Within r²SCAN, Cu3Ag (space group C2/m) is found to have a mean Bader basin volume (Cu) of 12.0 Å³ and a mean Bader basin volume (Ag) of 15.7 Å³.

monoclinic Th8FeS17 (space group C2/m, #12) was studied in r²SCAN, where its mean Bader basin volume (Fe) equals 10.9 Å³, its mean Bader basin volume (Th) equals 20.2 Å³ and its mean Bader basin volume (S) equals 26.6 Å³.

ThRh2Cd (space group P4/mmm) was studied in r²SCAN, where its mean Bader basin volume (Th) equals 19.5 Å³, its mean Bader basin volume (Rh) equals 19.6 Å³ and its mean Bader basin volume (Cd) equals 17.2 Å³.

La3Pd2Al7 (space group R-3m) was studied in r²SCAN, where its mean Bader basin volume (La) equals 23.0 Å³, its mean Bader basin volume (Pd) equals 26.2 Å³ and its mean Bader basin volume (Al) equals 17.7 Å³.

Within r²SCAN, orthorhombic SrNaAsO4 (space group Pnma, #62) is found to have a mean Bader basin volume (Na) of 8.7 Å³, a mean Bader basin volume (Sr) of 18.0 Å³, a mean Bader basin volume (As) of 8.0 Å³ and a mean Bader basin volume (O) of 18.6 Å³.

Within r2SCAN+U, monoclinic PuTlNa2Cl8 (space group P2/m, #10) is found to have a mean Bader basin volume (Na) of 9.4 Å³, a mean Bader basin volume (Tl) of 18.2 Å³, a mean Bader basin volume (Pu) of 20.9 Å³ and a mean Bader basin volume (Cl) of 34.2 Å³.

tetragonal SnAu3Sb2 (space group I4/mmm, #139) was studied in r²SCAN, where its mean Bader basin volume (Au) equals 24.6 Å³, its mean Bader basin volume (Sn) equals 20.4 Å³ and its mean Bader basin volume (Sb) equals 22.9 Å³.

tetragonal Cu3CoTi8 (space group P4/mmm, #123) was studied in r²SCAN, where its mean Bader basin volume (Ti) equals 13.2 Å³, its mean Bader basin volume (Co) equals 17.6 Å³ and its mean Bader basin volume (Cu) equals 18.1 Å³.

Within r2SCAN+rVV10, orthorhombic AlAgTeSe (space group I2_12_12_1, #24) is found to have a mean Bader basin volume (Ag) of 23.9 Å³, a mean Bader basin volume (Al) of 7.2 Å³, a mean Bader basin volume (Te) of 42.5 Å³ and a mean Bader basin volume (Se) of 35.0 Å³.

Within r²SCAN, hexagonal RhYGe (space group P-62m, #189) is found to have a mean Bader basin volume (Y) of 14.5 Å³, a mean Bader basin volume (Rh) of 20.8 Å³ and a mean Bader basin volume (Ge) of 20.2 Å³.

Within r2SCAN+rVV10, orthorhombic HgCs3Cl5 (space group Pnma, #62) is found to have a mean Bader basin volume (Cs) of 37.9 Å³, a mean Bader basin volume (Hg) of 22.6 Å³ and a mean Bader basin volume (Cl) of 34.7 Å³.

Within r²SCAN, cubic ZnNi4Mg (space group F-43m, #216) is found to have a mean Bader basin volume (Mg) of 5.3 Å³, a mean Bader basin volume (Ni) of 13.6 Å³ and a mean Bader basin volume (Zn) of 13.6 Å³.

Within r²SCAN, trigonal Cu2Pt7 (space group P-31m, #162) is found to have a mean Bader basin volume (Pt) of 15.8 Å³ and a mean Bader basin volume (Cu) of 10.3 Å³.

orthorhombic Ga3InNb12 (space group Pmmm, #47) was studied in r²SCAN, where its mean Bader basin volume (Nb) equals 17.3 Å³, its mean Bader basin volume (In) equals 20.5 Å³ and its mean Bader basin volume (Ga) equals 17.7 Å³.

Y2ScAuN (space group P4/mmm) was studied in r²SCAN, where its mean Bader basin volume (Y) equals 15.7 Å³, its mean Bader basin volume (Sc) equals 12.3 Å³, its mean Bader basin volume (Au) equals 40.7 Å³ and its mean Bader basin volume (N) equals 14.9 Å³.

orthorhombic AgCaGe2 (space group Pnma, #62) was studied in r²SCAN, where its mean Bader basin volume (Ca) equals 14.6 Å³, its mean Bader basin volume (Ag) equals 22.0 Å³ and its mean Bader basin volume (Ge) equals 24.4 Å³.

monoclinic C18H12N6O4Zn (space group C2, #5) was studied in r2SCAN+rVV10, where its mean Bader basin volume (Zn) equals 11.4 Å³, its mean Bader basin volume (C) equals 9.4 Å³, its mean Bader basin volume (O) equals 17.2 Å³, its mean Bader basin volume (N) equals 14.0 Å³ and its mean Bader basin volume (H) equals 6.1 Å³.

Within r²SCAN, rhombohedral Ga3Zn2Ag6 (space group R-3m, #166) is found to have a mean Bader basin volume (Ag) of 17.6 Å³, a mean Bader basin volume (Zn) of 14.3 Å³ and a mean Bader basin volume (Ga) of 16.1 Å³.

Within r²SCAN, tetragonal Pt9Mn2Mo (space group P4/mmm, #123) is found to have a mean Bader basin volume (Mo) of 12.1 Å³, a mean Bader basin volume (Mn) of 9.7 Å³ and a mean Bader basin volume (Pt) of 16.6 Å³.

orthorhombic AuSc2Y (space group Immm, #71) was studied in r²SCAN, where its mean Bader basin volume (Y) equals 18.9 Å³, its mean Bader basin volume (Sc) equals 18.0 Å³ and its mean Bader basin volume (Au) equals 36.4 Å³.

BP3N6 (space group P21/c) was studied in r²SCAN, where its mean Bader basin volume (B) equals 1.5 Å³, its mean Bader basin volume (P) equals 3.3 Å³ and its mean Bader basin volume (N) equals 14.0 Å³.

Within r²SCAN, orthorhombic SnIrY3 (space group Cmcm, #63) is found to have a mean Bader basin volume (Y) of 18.1 Å³, a mean Bader basin volume (Ir) of 38.8 Å³ and a mean Bader basin volume (Sn) of 42.4 Å³.

Zr3NbRu4 (space group Pmmm) was studied in r²SCAN, where its mean Bader basin volume (Zr) equals 12.8 Å³, its mean Bader basin volume (Nb) equals 14.0 Å³ and its mean Bader basin volume (Ru) equals 20.6 Å³.

tetragonal CrAl6Ca4O16 (space group I-4, #82) was studied in r²SCAN, where its mean Bader basin volume (Ca) equals 13.4 Å³, its mean Bader basin volume (Al) equals 3.5 Å³, its mean Bader basin volume (Cr) equals 7.5 Å³ and its mean Bader basin volume (O) equals 19.7 Å³.

monoclinic CrGeS3 (space group P2_1/m, #11) was studied in r2SCAN+rVV10, where its mean Bader basin volume (Cr) equals 9.6 Å³, its mean Bader basin volume (Ge) equals 13.2 Å³ and its mean Bader basin volume (S) equals 23.7 Å³.

hexagonal Rh6WNb (space group P-6m2, #187) was studied in r²SCAN, where its mean Bader basin volume (Nb) equals 11.8 Å³, its mean Bader basin volume (W) equals 13.3 Å³ and its mean Bader basin volume (Rh) equals 14.8 Å³.

triclinic ZrTl4S4 (space group P-1, #2) was studied in r2SCAN+rVV10, where its mean Bader basin volume (Tl) equals 29.7 Å³, its mean Bader basin volume (Zr) equals 12.8 Å³ and its mean Bader basin volume (S) equals 26.4 Å³.

Within r²SCAN, monoclinic Li11GeAs5 (space group Cm, #8) is found to have a mean Bader basin volume (Li) of 3.8 Å³, a mean Bader basin volume (Ge) of 20.7 Å³ and a mean Bader basin volume (As) of 43.7 Å³.

monoclinic NbCl5 (space group P2_1/c, #14) was studied in r2SCAN+rVV10, where its mean Bader basin volume (Nb) equals 10.9 Å³ and its mean Bader basin volume (Cl) equals 29.2 Å³.

Within r2SCAN+rVV10, tetragonal AlScAg2Te4 (space group I-4, #82) is found to have a mean Bader basin volume (Ag) of 25.3 Å³, a mean Bader basin volume (Sc) of 13.9 Å³, a mean Bader basin volume (Al) of 8.4 Å³ and a mean Bader basin volume (Te) of 45.4 Å³.

Within r²SCAN, orthorhombic HfKON (space group Pca2_1, #29) is found to have a mean Bader basin volume (K) of 21.1 Å³, a mean Bader basin volume (Hf) of 13.1 Å³, a mean Bader basin volume (O) of 21.6 Å³ and a mean Bader basin volume (N) of 19.1 Å³.

phenakite-type MoLi2O4 was studied in r²SCAN, where its mean Bader basin volume (Li) equals 3.1 Å³, its mean Bader basin volume (Mo) equals 11.0 Å³ and its mean Bader basin volume (O) equals 18.3 Å³.